First-principles data

GGA-PBEsol gives Ba2CaMgZn2Se6 in C2/m a mean electronic relative permittivity of 6.458 and a long-wavelength refractive index (mean over directions) of 2.541.
DFT-LDA predicts that CrMoAu10 in C2/m (remark: doubtful) has a magnetic moment of 0.28 μB per atom.
HSE06 hybrid DFT gives Ga2AlB2N5 in R3m an electron effective mass of 0.41 electron masses.
HSE06 hybrid DFT predicts that ZnCdSb₄ in Pc, no. 7 has a formation energy of -0.09 eV per atom.